Computed values

At the DFT-r2SCAN level, InCo2Sc6 (Immm) shows a rigidity modulus of 40 GPa and a Young's modulus of elasticity of 101 GPa.

According to DFT-r2SCAN, BeGeN2 (Pna21) has a rigidity modulus of 157 GPa and a Young's modulus of elasticity of 377 GPa.

According to DFT-r2SCAN, Sr2P (Fd-3m) has a rigidity modulus of 11 GPa and a Young's modulus of elasticity of 28 GPa.

According to r²SCAN+rVV10, 3R-TiLiS2 (R-3m) has a rigidity modulus of 48 GPa and a Young's modulus of elasticity of 115 GPa.